Simulation summary

Within HSE06 on r²SCAN geometries, an O atom (bonded to 2 Ga and 1 Zn; to 1 In, 2 Ga and 1 Zn without the defect; 2.09 Å from the defect) at interstitial H (charge +1; as a hydroxyl; nearest metals Zn at 2.4 Å, Zn at 2.5 Å, Ga at 2.6 Å, In at 2.8 Å and Zn at 2.8 Å) in a-InGaZnO4 cooled at a rate of 270 × 10¹² K/s (remark: such values missed their lab check; a learned potential made the glass; includes a lasting rearrangement of the glass) is found to have a nuclear quadrupole coupling constant C_Q of ¹⁷O of 4.02 MHz.